1. chlorinated rutile TiO2(110), with 2.6 terminal Cl and 2.6 bridging Cl per nm², surface Ti atom (bonded to 5 O, and to O of the adsorbate; 2.5 Å below the adsorbate-free surface's top heavy atom) beside intact adsorbed EtOH, surface coverage 0.87 nm⁻²: r2SCAN on r2SCAN+rVV10 geometries ground-state q_Bader(Ti) 2.34 e
2. antiferrodistortive SrTiO₃, point defect Cr_Ti, charge +2, atom: Ti with 6 O at 1.82 to 2.21 Å, 3.9 Å from the defect: r²SCAN (remark: metastable, as the same atoms form a lower defect) Ti Bader charge q (ground state) 2.27 e, defect-induced change in the Bader charge on titanium -0.02 e
3. pristine TiN (100) facet, surface Ti atom (bonded to 5 N, and to Cl of the adsorbate; 0.1 Å below the adsorbate-free surface's top heavy atom; one of 3 alike) beside the adsorbed product of the step AlCl3 → AlCl2* + Cl*, surface coverage 0.86 nm⁻²: r2SCAN on r2SCAN+rVV10 geometries (remark: the product may have lower forms) ground-state q_Bader(Ti) 1.85 e, Bader charge on Ti in the core-hole state, including the charge of the hole 1.48 e, full span of initial-state Ti 2p3/2 XPS shifts within the set of like atoms (highest − lowest) 0.35 eV
4. 2H-MoS2 (P63/mmc), Ti on Mo's site next to a vacancy of S, 2H polytype, at the measured lattice, charge 0, atom: Ti with 5 S at 2.32 to 2.39 Å, part of the defect: r²SCAN (remark: the ground state's spin is unsure) Ti Bader charge q (ground state) 1.57 e
5. Ta₅N₆ (No. 193), point defect Ti_Ta, lowest-energy inequivalent site: r²SCAN QTAIM atomic charge q(Ti) 1.92 e, local magnetic moment on Ti 0 μB, trace of the relaxation volume tensor -2.1 Å^3, minimum Ti-N distance 2.11 angstrom
6. monoclinic HfO₂(001) film with Ti₃AlC(001) top and bottom electrodes, Ti atom (bonded to 1 N at 2.08 Å, 1 O at 2.47 Å and 4 Al at 2.73 to 3.03 Å; bonded to the added N; in the electrode's outer plane) at N on C's site (2.1 Å into the electrode from the electrode's outer plane) in a stack: r²SCAN (remark: one small model of the interface; the stack's own moments are left out) q_Bader(Ti) in the ground state 1.01 e
7. interstitial Ti in amorphous HfO₂, q = 0, average of the lowest-energy sites of the cells: r²SCAN (remark: a learned potential made the glass; an electronic state is unsure) Bader effective charge of Ti, positive for electron loss 1.38 e, total magnetic moment 1 μB
8. bare C54-phase TiSi₂(001), surface Ti atom (bonded to H and 8 Si, and to C and Si of the adsorbate; level with the adsorbate-free surface's top heavy atom) beside reacted SiMe3(OMe) (split into C3H9Si (on Si and Ti) and CH3O (on Ti)), surface coverage 0.64 nm⁻²: r2SCAN on r2SCAN+rVV10 geometries (remark: the thin slab distorts; the surface is metastable, as it has a lower form; other products may be lower) ground-state q_Bader(Ti) 1.27 e, Bader charge on Ti in the core-hole state, including the charge of the hole 0.86 e
9. amorphous HfO2 and amorphous SiO2 between TiN(001) electrodes with 1.7 more O per nm², Ti atom (bonded to 6 N at 2.05 to 2.13 Å; 3.1 Å from the defect's centre; 2.1 Å into the electrode from the electrode's outer plane against the amorphous HfO2) at interstitial H (1.0 Å outside the electrode's outer plane against the amorphous HfO2) in a stack: r²SCAN (remark: one small model of the interface; the stack has a lower, rebuilt form) q_Bader(Ti) in the ground state 1.85 e
10. titanium interstitial in hydrogenated SiCN glass, 21 at.% hydrogen, charge state 0, averaged over cells: r²SCAN (remark: the glass is a bond-switching model; the guest binds to a flaw of the glass in some cells) q_Bader(Ti) at the starting point of migration 1.88 e, net spin moment at the start of migration 0.0 μB, nearest-neighbor distance of Ti in the initial state of migration 1.82 angstrom, E_strain of the glass (initial state of migration) 6.02 eV
11. interstitial Ti in amorphous ZrB₂, seeded in the largest open-volume sites and relaxed, site-averaged: r²SCAN (remark: a learned potential made the glass) net Bader charge on Ti at the saddle point of the lowest-barrier jump 1.04 e, QTAIM atomic volume of Ti at the saddle point of the hop with the smallest migration barrier 10.9 Å^3, magnetic moment on Ti at the transition state for the lowest-energy-barrier hop 0.1 μB, distance from Ti to its nearest atom at the easiest hop's saddle 2.14 angstrom